First-principles data

Fe$_{7}$Co [P-6m2], (11-20)-oriented surface, 3.6 Å film
functional: EAM (force field)
specific surface energy: 1.70 J/m^2

Hf$_{3}$PTe$_{3}$ [P2$_{1}$/m], (010)-oriented surface, 5.7 Å film
functional: HSE06
remark: doubtful: it includes the strain energy of another functional's geometry
specific surface energy: 0.99 J/m^2

Y$_{2}$Ni$_{6}$B [Fm-3m], (111)-oriented surface, 4.5 Å film
functional: r²SCAN
specific surface energy: 1.40 J/m^2

PtCu$_{4}$ [I4/mmm], (101)-oriented surface, 10.8 Å film
functional: r²SCAN
remark: doubtful: the cells may differ in a second way, such as a distortion that only some of them made, so their differences needn't come from the stated change
specific surface energy: 1.86 J/m^2

KCd$_{2}$Zn$_{2}$As$_{3}$ [R-3m], (11-20)-oriented surface, 10.5 Å film
functional: HSE06
specific surface energy: 0.44 J/m^2

Ba$_{2}$MgH$_{6}$ [Fm-3m], (111)-oriented surface, 9.2 Å film
functional: PET-MAD-S 1.6 (machine-learned potential)
specific surface energy: 0.32 J/m^2

Sc$_{2}$IrPt [P4/mmm], (110)-oriented surface, 9.1 Å film
functional: WC
remark: doubtful: it includes the strain energy of another functional's geometry
specific surface energy: 1.60 J/m^2

HfTiNiSi2 [I-4m2], (100) surface, 9.5 Å film
functional: r2SCAN+rVV10
specific surface energy: 1.95 J/m^2

Pd$_{5}$Ge [C2/m], (110)-oriented surface, 13.3 Å film
functional: HSE06
remark: doubtful: it includes the strain energy of another functional's geometry
specific surface energy: 1.31 J/m^2

Cd2Zn3S2Se3 [Imm2], (100) surface, 4.0 Å film
functional: PBEsol
specific surface energy: 0.33 J/m^2

Au$_{4}$In$_{2}$Sb [R-3m], (11-20)-oriented surface, 7.2 Å film
functional: PBEsol
specific surface energy: 0.62 J/m^2

SrRh2SiAs [I4mm], (100) surface, 6.2 Å film
functional: PBEsol
specific surface energy: 1.36 J/m^2

AgCu [P2$_{1}$/m], (001)-oriented surface, 12.0 Å film
functional: GAM
remark: doubtful: it includes the strain energy of another functional's geometry
specific surface energy: 0.95 J/m^2

Al [P4$_{1}$32], (001)-oriented surface, 5.2 Å film
functional: EAM (force field)
specific surface energy: 0.94 J/m^2
expt.: Al (Fm-3m): mean surface energy = 1.08 J/m² (solid at melting point)

Pd$_{4}$AuIn [C2/m], (100)-oriented surface, 4.2 Å film
functional: HSE06
remark: doubtful: it includes the strain energy of another functional's geometry
specific surface energy: 1.39 J/m^2

Hf$_{3}$Ni$_{2}$Si$_{4}$ [C2/m], (010)-oriented surface, 7.8 Å film
functional: HSE06
remark: doubtful: it includes the strain energy of another functional's geometry
specific surface energy: 2.04 J/m^2

TaPt [Cmcm], (001)-oriented surface, 13.4 Å film
functional: r²SCAN
specific surface energy: 2.54 J/m^2

ZrPdSn [Pnma], (010)-oriented surface, 9.0 Å film
functional: rev-vdW-DF2
remark: doubtful: it includes the strain energy of another functional's geometry
specific surface energy: 1.46 J/m^2

MgZrRuRh [F-43m], (110)-oriented surface, 8.9 Å film
functional: HSE03
remark: doubtful: it includes the strain energy of another functional's geometry
specific surface energy: 2.03 J/m^2

TaNb$_{2}$Ru$_{5}$ [Pbam], (100)-oriented surface, 5.4 Å film
functional: HSE06
remark: doubtful: it includes the strain energy of another functional's geometry
specific surface energy: 3.14 J/m^2

In$_{2}$GeTe [I-42d], (110)-oriented surface, 6.8 Å film
functional: PET-OMat-S+D3(BJ) (machine-learned potential)
specific surface energy: 0.50 J/m^2

KZrSe$_{2}$F [P2$_{1}$/m], (010)-oriented surface, 3.8 Å film
functional: r2SCAN+SOC
remark: doubtful: it includes the strain energy of another functional's geometry
specific surface energy: 0.40 J/m^2

MnCo$_{5}$Ga$_{6}$ [Immm], (001)-oriented surface, 6.0 Å film
functional: PBEsol
specific surface energy: 1.67 J/m^2

Mg3ZnO4 [Cm], (010) surface, 6.6 Å film
functional: rigid-ion Morse (force field)
specific surface energy: 1.27 J/m^2

CdIn$_{4}$As$_{4}$Se [R3m], (11-20)-oriented surface, 4.3 Å film
functional: PBEsol
specific surface energy: 0.42 J/m^2

LaCoAs$_{2}$ [P4/nmm], (100)-oriented surface, 11.7 Å film
functional: PBEsol
specific surface energy: 1.07 J/m^2

YRu$_{2}$GeSi [I4mm], (100)-oriented surface, 8.3 Å film
functional: r2SCAN-L
remark: doubtful: it includes the strain energy of another functional's geometry
specific surface energy: 2.06 J/m^2

Co$_{2}$AlSi [P4/mmm], (110)-oriented surface, 15.2 Å film
functional: PET-OMat-S (machine-learned potential)
specific surface energy: 1.68 J/m^2

W$_{2}$PtPd$_{3}$ [Pmm2], (110)-oriented surface, 9.0 Å film
functional: HSE06
remark: doubtful: it includes the strain energy of another functional's geometry
specific surface energy: 2.10 J/m^2

Ag$_{2}$CuPS$_{4}$ [I-4], (100)-oriented surface, 11.1 Å film
functional: PET-OMAD-S+D3(BJ) (machine-learned potential)
specific surface energy: 0.79 J/m^2

ScRu$_{4}$Sn$_{3}$ [I4/mmm], (100)-oriented surface, 11.2 Å film
functional: SOGGA
remark: doubtful: it includes the strain energy of another functional's geometry
specific surface energy: 1.92 J/m^2

Zr$_{2}$MoAu [P4/mmm], (110)-oriented surface, 7.2 Å film
functional: SCAN+rVV10
remark: doubtful: it includes the strain energy of another functional's geometry
specific surface energy: 2.11 J/m^2